First-principles data

Within r2SCAN ΔSCF on r2SCAN+rVV10 geometries, a C atom (in C4H13N2Si; bonded to 3 H and N; one of 4 alike) of the adsorbed product of the step O-H* + SiH(NMe2)3 → O-SiH(NMe2)2* + HNMe2 on SiO₂ (amorphous, 4.1 surface OH per nm²) (coverage = 0.69/nm2) (remark: its lab check passed, but had no case like this; one small patch, and a learned potential made the glass; the surface is metastable, as it has a lower form; the product may have lower forms) is found to have a C 1s binding energy (referenced to the vacuum level of the adsorbate-free surface, calibrated to one measured line) of 291.30 eV.